Calculated properties

We ran optB88-vdW//rev-vdW-DF2 on *MoCl4 → *MoCl3 + *Cl on NH*-precovered Mo(110), 7.1 NH* nm⁻² (1.12 nm² surface supercell) (remark: the same calculation in rev-vdW-DF2 missed its lab check on clean surfaces' barriers; the layer has a lower arrangement that the search missed; the layer rearranges into a higher form than its reference, and a lower one may exist; the search may have missed a lower arrangement of the layer) and found that its change in apparent activation energy relative to the clean surface, both measured from the gas phase is 1.01 eV.
We ran r2SCAN+rVV10//rev-vdW-DF2 on the Langmuir–Hinshelwood step H2* + F* → HF* + H* on the (211) surface of Ir precovered with 14.6 F per nm² (1.09 nm² surface supercell) (remark: the same calculation in rev-vdW-DF2 missed its lab check on clean surfaces' barriers; the layer has a lower arrangement that the search missed; the layer rearranges into a higher form than its reference, and a lower one may exist; the clean surface's value is doubtful; the clean surface was searched harder than the layer; it binds differently on the clean surface; the top lies below the separated reactants or products) and found that its change in apparent activation energy relative to the clean surface, both measured from the gas phase is 1.00 eV.